## HfZrO₄ in Pc, (Hᵢ–Oᵢ) defect complex, polar orthorhombic phase, Hf and Zr in alternate (001) planes, charge +1, on the O site with 2 Zr at 2.04 to 2.16 Å and 1 Hf at 2.13 Å, atom: Zr with 8 O at 2.10 to 2.34 Å, 2.1 Å from the defect
HSE06 ΔSCF on r2SCAN geometries results
remark: such values missed their lab check, which had only other elements
Zr 3d core-level shift relative to the perfect crystal: 0.17 eV

## o-Hf₀.₅Zr₀.₅O₂(100) on a-SiO₂, Zr atom (bonded to 6 O at 2.00 to 2.23 Å; 1.2 Å into the orthorhombic Hf0.5Zr0.5O2 from the interface) in a stack
HSE06 ΔSCF results
remark: atoms' shifts narrowly missed their lab check; one small model of the interface; the alloy is an ordered stand-in
Zr 3d core-level shift relative to the mean binding energy inside orthorhombic Hf₀.₅Zr₀.₅O₂: -0.25 eV

## monoclinic ZrO₂, (Si_Zr–Oᵢ) defect complex, charge -2, on the O site with 3 Zr at 2.05 to 2.16 Å, atom: Zr with 8 O at 2.05 to 2.36 Å, 1.9 Å from the defect
PBEsol ΔSCF on r2SCAN geometries results
remark: such values missed their lab check, which had only other elements
Zr 3d core-level shift relative to the perfect crystal: -0.46 eV

## zircon (ZrSiO₄), Al_Si defect, charge -1, atom: Zr with 8 O at 2.14 to 2.30 Å, 3.0 Å from the defect
PBEsol ΔSCF on r2SCAN geometries results
remark: such values missed their lab check, which had only other elements
Zr 3d core-level shift relative to the perfect crystal: -0.44 eV